First-principles data

We ran DFT-PBEsol on IrAl (CsCl prototype), Σ3 (112)[1-10] symmetric tilt grain boundary, Cl on Ir site (areal solute density 1/0.88 nm⁻²) (remark: not checked against measurements) and found that its segregation energy from a substitutional site in bulk IrAl (negative if bound) (most stable site) is -1.31 eV. We ran DFT-r2SCAN on S occupying Al sites at the coincidence-lattice interface of IrAl(110) against Ta-terminated TaN(0001) (WC structure) (most open Al site, solute density 1/1.14 nm⁻², coincidence cell 9:16, twist 5.9°, ε(TaN) = -0.4%, -4.2%) (remark: not checked against measurements; an idealized interface, with no sites tried inside the TaN) and found that its segregation energy from a substitutional site in bulk IrAl (negative if bound) is -2.43 eV. We ran RPBE on Ir substituting for Al at the metastable form of the coincidence interface of IrAl(110) with O-terminated α-quartz SiO2(0001) (1 antisite/1.27 nm², 10:6 surface-cell match, twist angle 0°, strain in SiO₂ of 1.4% and -0.6%) (remark: not checked against measurements; an idealized interface, with no sites tried inside the SiO2; the partner has distorted; the clean interface may be only metastable) and found that its segregation energy from a substitutional site in bulk IrAl (negative if bound) (most stable site) is -1.06 eV.